crystal & space group & functional & result \\
\hline
Na2O8IBr & I-4m2 & HSE06 & calculated lowest direct band-gap energy E_dir 4.335 eV \\
Nb4Ga2GeC & P-3m1 & r2SCAN & E_f -0.4 eV/atom \\